Computed values

| crystal | case | functional | remark | result |
|---|---|---|---|---|
| the reaction CH3CH(CH3)O* → CH3C(CH3)O* + H* on Al-terminated Al3Ti(110) | - | rev-vdW-DF2 | - | d(C–H) at the transition state for the bond being cleaved 1.85 Å; magnitude of the TS imaginary frequency with the slab atoms held fixed 507 cm^-1; transition-state net Bader charge of the adsorbate -1.05 e; ZPE difference between transition state and initial state -0.23 eV |
| the reaction CH3CH2I* → CH2CH2I* + H* on Ru(0001) | - | rev-vdW-DF2 | the saddle is mainly another motion than the bond's breaking; a reactant or product has no intact minimum; further bonds break past the saddle | d(C–H) at the transition state for the bond being cleaved 1.17 Å; magnitude of the TS imaginary frequency with the slab atoms held fixed 97 cm^-1; transition-state net Bader charge of the adsorbate 0.02 e; ZPE difference between transition state and initial state -0.09 eV |
| reaction Ir(acac)* → Ir(CH3C(O)CHC(CH2)O)* + H* on Al/Ir-terminated IrAl(110) | acac: acetylacetonate | rev-vdW-DF2 | - | d(C–H) at the transition state for the bond being cleaved 1.46 Å; magnitude of the TS imaginary frequency with the slab atoms held fixed 797 cm^-1; transition-state net Bader charge of the adsorbate -1.19 e; ZPE difference between transition state and initial state -0.12 eV |
| the reaction MoO2(acac)2* + O* → MoO2(CH3C(O)CHC(CH2)O)(acac)* + OH* on Mo(321) | acac: acetylacetonate | rev-vdW-DF2 | the barrier may be far too high, as the path may not begin at the reactant's lowest pose | d(C–H) at the transition state for the bond being cleaved 1.46 Å; H-O bond length in the transition state (forming bond) 1.15 Å; magnitude of the TS imaginary frequency with the slab atoms held fixed 1070 cm^-1; transition-state net Bader charge of the adsorbate -3.61 e; ZPE difference between transition state and initial state -0.09 eV |
| the reaction Ni(dmap)* → Ni(CH3N(CH3)CH2C(CH3)O)* + H* on Ni/Si-terminated NiSi(010) (axes b < a < c) | dmap: 1-dimethylamino-2-propoxide | rev-vdW-DF2 | the barrier may be too low, as DFT didn't follow the whole path | d(C–H) at the transition state for the bond being cleaved 1.69 Å; magnitude of the TS imaginary frequency with the slab atoms held fixed 529 cm^-1; transition-state net Bader charge of the adsorbate -0.83 e; ZPE difference between transition state and initial state -0.21 eV |
| reaction Ir(MeCp)(chd)* → Ir(cyclo[CH2CHCHCHCHCH])(MeCp)* + H* on Ir(111) | chd: 1,3-cyclohexadiene | rev-vdW-DF2 | - | d(C–H) at the transition state for the bond being cleaved 1.60 Å; magnitude of the TS imaginary frequency with the slab atoms held fixed 456 cm^-1; transition-state net Bader charge of the adsorbate 0.56 e; ZPE difference between transition state and initial state -0.07 eV |
| dissociation of adsorbed CH3NCH2 into CH2NCH2* and H* on Si-terminated t-MoSi2(112) (tetragonal) | - | rev-vdW-DF2 | - | d(C–H) at the transition state for the bond being cleaved 1.62 Å; magnitude of the TS imaginary frequency with the slab atoms held fixed 667 cm^-1; transition-state net Bader charge of the adsorbate -1.34 e; ZPE difference between transition state and initial state -0.15 eV |
| surface reaction Ni(acac)2(ads) + O(ads) → Ni(CH3C(O)CHC(CH2)O)(acac)(ads) + OH(ads) on Ni(111) | acac: acetylacetonate | rev-vdW-DF2 | the barrier may be too low, as DFT didn't follow the whole path | d(C–H) at the transition state for the bond being cleaved 1.48 Å; H-O bond length in the transition state (forming bond) 1.14 Å; magnitude of the TS imaginary frequency with the slab atoms held fixed 892 cm^-1; transition-state net Bader charge of the adsorbate -1.62 e; ZPE difference between transition state and initial state -0.15 eV |
| reaction Co(iPr-amd)2* → Co(CH3CH(CH3)NC(CH2)NCH(CH3)CH3)(iPr-amd)* + H* on Si-terminated CoSi2(111) precovered with 5.4 Cl per nm² | 1.49 nm² cell, iPr-amd: N,N'-diisopropylacetamidinate | rev-vdW-DF2 | - | d(C–H) at the transition state for the bond being cleaved 1.59 Å; magnitude of the TS imaginary frequency with the slab atoms held fixed 1284 cm^-1; transition-state net Bader charge of the adsorbate 0.16 e; ZPE difference between transition state and initial state -0.16 eV |
| the reaction NCH2CHN* → NCHCHN* + H* on Al/Ni-terminated NiAl(110) | - | rev-vdW-DF2 | - | d(C–H) at the transition state for the bond being cleaved 1.54 Å; magnitude of the TS imaginary frequency with the slab atoms held fixed 901 cm^-1; transition-state net Bader charge of the adsorbate -2.58 e; ZPE difference between transition state and initial state -0.16 eV |
| scission of chemisorbed CH2CHC into adsorbed CHCHC and adsorbed H on CsCl-type RuSi(110) with Ru/Si termination | - | rev-vdW-DF2 | - | d(C–H) at the transition state for the bond being cleaved 1.65 Å; magnitude of the TS imaginary frequency with the slab atoms held fixed 677 cm^-1; transition-state net Bader charge of the adsorbate -1.64 e; ZPE difference between transition state and initial state -0.16 eV |
| elementary step CH3N* + * → CH2N* + H* on Rh(111) | - | rev-vdW-DF2 | - | d(C–H) at the transition state for the bond being cleaved 1.52 Å; magnitude of the TS imaginary frequency with the slab atoms held fixed 818 cm^-1; transition-state net Bader charge of the adsorbate -0.40 e; ZPE difference between transition state and initial state -0.15 eV |